Calculated properties

compound & space group & system & method & calculated VBM–CBM gap [eV] \\
\hline
SnGeSi2O8 & C2/m, monoclinic & - & B1WC & 4.4 \\
SrO2 & Immm, orthorhombic & at 10 GPa & DD-r2SCANH & 6.1 \\